With r²SCAN+SOC, we obtain for a Cl atom occupying a S lattice site (site 4 of 4) in monoclinic ordered In1.5Ga0.5S2Te (#8) (substituted fraction x = 1/12) a density of states within about 0.4 eV of the Fermi level of 0.101 states/eV per atom.

With r2SCAN, we obtain for tetragonal BaCoAuP (#129) a magnetic moment of 0.14 μB per atom.

With HISS, we obtain for tetragonal ZrPdIn2 (#123) a computed band gap of 0.00 eV.

Calculations on orthorhombic Cu2Pt2NiAl5 (#38) with PBEsol yield a formation energy of -0.60 eV per atom.

With HISS, we obtain for Hf substituting for Nb (site 1 of 3) in Ta5Nb3C2N2 (P3m1) (1 in 12) a density of states within about 0.4 eV of the Fermi level of 0.303 states/eV per atom.

Calculations on a Te atom occupying a S lattice site (site 1 of 5) in 15R-ZnS (substituted fraction x = 1/15) with rMS-RPBEl (remark: doubtful: it includes the strain energy of another functional's geometry) yield a substitution energy of 0.95 eV.

With optB86b-vdW, we obtain for a Hf atom occupying a La lattice site (3-fold site) in orthorhombic La5Ru2Zn (#69) (substituted fraction x = 1/20) a density of states within about 0.4 eV of the Fermi level of 0.971 states/eV per atom.

Calculations on a Rb atom occupying a Ba lattice site in orthorhombic BaCa2Au2 (#36) (substituted fraction x = 1/6) with BLYP yield a density of states within about 0.4 eV of the Fermi level of 0.657 states/eV per atom.

Calculations on a neutral Te vacancy (site 4 of 4) in ZnIn5Te8 (C2) (28-atom cell, from the pure elements) with BEEF-vdW (remark: doubtful: it includes the strain energy of another functional's geometry) yield a formation energy of 0.16 eV.

Calculations on a neutral native Ag interstitial in trigonal Ag2CuAl9 (#147) (supercell of 36 atoms) with PBEsol yield a density of states within about 0.4 eV of the Fermi level of 0.347 states/eV per atom.

With PET-OMat-S (machine-learned potential), we obtain for Cu4Si (I4/m) an elastic constant C44 of 64.58 GPa, a Poisson's ratio (Hill average) of 0.366, a longitudinal speed of sound in a polycrystal of 4.960 km/s, a transverse speed of sound in a polycrystal of 2.278 km/s and an elastic Debye temperature of 334.7 K.

With HSE06, we obtain for Au substituting for Pt in Ba3PtAs4 (C2/m) (1 in 5) (remark: doubtful) a computed gap between filled and empty levels of 0.000 eV.

Calculations on tetragonal MgLaSn(100) surface (#139) (thickness t = 9.1 Å) with r²SCAN+SOC yield a density of states within about 0.2 eV of the Fermi level of 0.665 states/eV per atom.

Calculations on monoclinic Mg2Zn4Se4TeS (#8) with vdW-DF2 yield a hole mass (harmonic mean over directions) of 0.358 m_e.

With r2SCAN, we obtain for a C atom occupying a N lattice site (site 8 of 8) in monoclinic ordered In0.5Ga0.5N (#8) (substituted fraction x = 1/16) a lattice constant a of 22.63 Å, a lattice constant b of 3.354 Å, a lattice constant c of 5.868 Å, a mean distance from the doped site to its 4 nearest neighbours of 2.046 Å and a change in volume per atom of 0.667 %.

Calculations on orthorhombic Y6PdNi (#26) with HSEsol yield a computed gap between filled and empty levels of 0.000 eV.